First-principles data

We ran GGA-PBEsol on V_Na[0] (site 2 of 2) in Na2NiSnO4 in #10 (32-atom cell, μi = μi(pure element)) and found that its formation enthalpy is 2.07 eV. When V_Te[0] (next to 2 Cd and 2 Hg) in ordered Cd0.2Hg0.8Se0.6Te0.4 in #8 (30-atom cell, μi = μi(pure element)) is calculated with r²SCAN, the formation enthalpy is 1.51 eV. When Ag_Mg[0] (next to 4 Ag, 3 Ga and 7 Mg) in Mg6Ag2Ga in #164 (36-atom cell, μi = μi(pure element)) is calculated with PET-MAD-S 1.6 (machine-learned potential), the formation enthalpy is 0.24 eV. When V_Y[0] in YRhPt in #74 (36-atom cell, μi = μi(pure element)) is calculated with PET-OMat-S (machine-learned potential), the formation enthalpy is 2.13 eV. When Li_Zn[0] in LiZn2GaO4 in #121 (32-atom cell, μi = μi(pure element)) is calculated with PBEsol+D3(BJ) (remark: doubtful: it includes the strain energy of another functional's geometry), the formation enthalpy is 0.82 eV. We ran r²SCAN on V_C[0] (next to 2 Ta and 4 Ti) in TaTi4C5 in #87 (30-atom cell, μi = μi(pure element)) and found that its formation enthalpy is 1.00 eV. We ran HSE on a neutral O interstitial in AgCu6In in P-6m2 (24-atom cell, from the pure elements) (remark: doubtful: it includes the strain energy of another functional's geometry) and found that its formation enthalpy is 0.13 eV. When a neutral La-on-Cu antisite in LaFe4Cu3O12 in Im-3 (40-atom cell, from the pure elements) is calculated with r²SCAN (remark: doubtful), the formation enthalpy is -5.68 eV.